At the PBEsol level, Rb2SnBrCl3I2 (Fmm2) (remark: doubtful) shows an average high-frequency dielectric constant of 3.642 and a n_avg (long-wavelength limit, mean over directions) of 1.909. According to PBEsol, AgGaSnO₄ (I-4, no. 82) (fixed AgScSnO₄ cell) (remark: doubtful) has an average high-frequency dielectric constant of 4.594 and a n_avg (long-wavelength limit, mean over directions) of 2.143.